Calculated properties

zinc-blende InP, substitutional Ga on the In site, neutral; PBEsol (partly with r2SCAN force constants) + T-matrix (remark: not checked against measurements); frequency of resonant phonon scattering 2.8 THz
cassiterite (SnO2), substitutional Re on the Sn site; HSE; closest rhenium–oxygen distance, charge state +3 1.86 Å; displacement of Re from the lattice site in charge state +3 0.00 Å; closest rhenium–oxygen distance, charge state +2 1.88 Å; displacement of Re from the lattice site in charge state +2 0.00 Å; closest rhenium–oxygen distance, charge state +1 1.94 Å; displacement of Re from the lattice site in charge state +1 0.00 Å
amorphous Al2O3 with 7.2 OH per nm², reaction O-H* + MoO2Cl2 → O-MoO2Cl* + HCl at a full inhibitor layer of 1,2-ethanedithiol (bound by ethanedithiol + OH* → C2H5S2* + H2O; 2.7 per nm²), 1.11 nm² cell, gas at 10 Pa; transition-state theory on HSE06-D3(BJ)//r2SCAN+rVV10 (remark: not checked against measurements; one patch of a glass that a learned potential made; the slab has a lower form; with estimated vibrations); base-10 logarithm of the unimolecular rate constant from the adsorbed state in s⁻¹ at 400 °C -1.2
amorphous mixed oxide of indium, gallium and zinc in the atomic proportions 4:2:3, O atom (bonded to 2 In and 2 Zn; 2.52 Å from the defect) at interstitial H (charge +1; as a hydroxyl; nearest metals Zn at 2.3 Å, Zn at 2.4 Å, Zn at 2.4 Å, In at 2.5 Å and Ga at 3.0 Å); LAK on r2SCAN geometries (remark: such values missed their lab check; a learned potential made the glass); ¹⁷O QCC (C_Q) 2.80 MHz
gas-phase reaction H2 → 2 H; r2SCAN+rVV10//PBE0-D3(BJ) (remark: not checked against measurements); ΔH_rxn at 298 K 427.9 kJ mol⁻¹
monoclinic ZrO2 (P21/c), complex of substitutional C on the O site and substitutional Mg on the Zr site, charge +2, on the O site with 3 Zr at 2.05 to 2.16 Å, atom: O with 1 C at 1.31 Å, 1 Mg at 2.22 Å and 2 Zr at 2.47 to 2.65 Å, 1.3 Å from the defect; r2SCAN ΔSCF (remark: such values missed their lab check); ΔE_B(O 1s) relative to the same site in the perfect lattice 2.80 eV; O 1s binding energy minus its site-averaged value in the defect-free lattice 2.58 eV; initial-state O 1s binding-energy shift with respect to the corresponding site in the pristine crystal 2.35 eV; ΔE_B(O 1s) due to final-state effects (vs. the same site in the pristine host) 0.45 eV
O vacancy with 2 added H atoms near the amorphous Al2O3/amorphous In3GaZn2O8 interface, 0.4 Å into the amorphous In3GaZn2O8 from interface 1; HSE (remark: one site in one model; a lower structure may be missing; the passivant doesn't stay bonded at the defect; not checked against measurements); total energy gain from adding 2 free H atoms, with the Fermi level at the top of the valence band of amorphous In3GaZn2O8 9.91 eV; energy required to remove 2 H as free atoms, with E_F at the mid-gap of amorphous In3GaZn2O8 7.65 eV; energy required to remove 2 H as free atoms, with E_F at the CBM of amorphous In3GaZn2O8 5.39 eV
amorphous Ga-Zn mixed oxide with a molar Ga-to-Zn ratio of 1:5, O atom (neighbours Zn at 1.89 Å (which has 4 O), Zn at 1.89 Å (3 O), Zn at 1.91 Å (4 O); 3.76 Å from the defect) at an O vacancy (charge +1; the missing O was bonded to 4 Zn; nearest metals Zn at 1.6 Å, Zn at 2.1 Å, Zn at 2.7 Å, Zn at 2.7 Å and Ga at 3.2 Å); r²SCAN (remark: not checked against measurements; a learned potential made the glass; this form is never the stable one in HSE06); ¹⁷O isotropic hfcc -25.7 MHz; smallest-magnitude principal component of the oxygen-17 hyperfine interaction -17.7 MHz; principal value of A(¹⁷O) with the second-largest magnitude -18.2 MHz; principal value of A(¹⁷O) with the largest magnitude -41.1 MHz